Simulation summary

PBEsol on rescaled r²SCAN geometries gives interstitial N paired with Cu substituting for Ru in ruthenium aluminide (Pm-3m) (CsCl-type structure, 108-site supercell) (remark: not checked against measurements) an Eb of the most stable configuration found (Eb > 0 for attraction) of -0.067 eV. RPBE on rescaled r²SCAN geometries predicts that a pair of substitutional manganese atoms on the Cu sublattice of copper (Fm-3m) (supercell of 108 sites, pair 4.39 Å apart on sites 4.37 Å apart with 2 host neighbours in common, moments aligned parallel) (remark: the same calculation in r2SCAN missed its lab check on indium's pairs in Cu and Ag) has a binding energy of the complex (positive if association is favoured) of 0.036 eV. RPBE on rescaled r²SCAN geometries gives interstitial H paired with Al substituting for Mo in molybdenum (Im-3m) (108-site supercell, pair separation 1.81 Å, 2 common host neighbors, H coordinated by 3 Mo) (remark: not checked against measurements) a binding energy of the complex (positive if association is favoured) of 0.024 eV. RPBE on rescaled r²SCAN geometries gives Ti on one Ru site paired with F displaced from the center of a second, vacant Ru site in ruthenium (P6_3/mmc) (96-site supercell, pair separation 3.58 Å, lattice-site separation 4.27 Å, 3 common host neighbors, F coordinated by 3 Ru) (remark: the same calculation in r2SCAN missed its lab check on indium's pairs in Cu and Ag; may include binding to the vacancy beside F; the interaction reaches far, so further shells and periodic images may matter) a binding energy of the complex (positive if association is favoured) of -0.160 eV. RPBE on rescaled r²SCAN geometries gives interstitial H paired with Ti substituting for Rh in rhodium (Fm-3m) (108 atoms in the defect-free supercell) (remark: not checked against measurements) an Eb of the most stable configuration found (Eb > 0 for attraction) of 0.042 eV. PBEsol on rescaled r²SCAN geometries predicts that a pair of O atoms occupying interstitial sites in tungsten (Im-3m) (2.26 Å pair in a 108-site cell, 4 W in the first shell of each O, 1 host atom common to both) (remark: not checked against measurements; the interaction reaches far, so further shells and periodic images may matter) has a binding energy of the complex (positive if association is favoured) of 1.252 eV.